Simulation summary

low-density non-crystalline InGaZnO4 (mass density 5.24 g/cm³), O atom (bonded to 1 In, 1 Ga and 1 Zn; 3.23 Å from the defect) at interstitial H (charge -1; as a hydroxyl; nearest metals Zn at 2.5 Å, In at 2.7 Å, In at 2.9 Å, Zn at 3.0 Å and In at 3.4 Å); r²SCAN (remark: not checked against measurements; a learned potential made the glass; the structure isn't a minimum in HSE06; it may ionize in a larger cell; metals trap two of the electrons, and in HSE06 such forms are almost never as stable as charge +1; without the cell's charged background, about 0.2 eV higher per unit of positive charge; with the core hole its sign may differ); initial-state contribution to the O 1s binding energy shift from the average over O atoms in the defect-free film: -1.07 eV; change in the atom's initial-state O 1s binding energy on introducing the defect: -0.26 eV